At the DFT-r2SCAN level, tetragonal VNi<sub>15</sub>Cu<sub>4</sub> (P4/mmm, No. 123) shows a heat of formation of -0.01 eV per atom.
At the DFT-r2SCAN level, orthorhombic YScS<sub>3</sub> (Pnma, No. 62) shows an energy spacing of the two uppermost valence bands of 0.32 eV.